Simulation summary

r²SCAN on HSE06 geometries run on diamond cubic silicon (space group Fd-3m), (Sn_{Si}–F_{i}) defect complex, charge 0, spin 1/2, about Cs symmetry, nucleus: Sn with 1 F at 2.20 Å and 3 Si at 2.51 Å, part of the defect and with the most spin (remark: this charge is never the stable one; probably depends on the cell's size) finished: net spin on the atom (in its Voronoi cell) = 0.150 electrons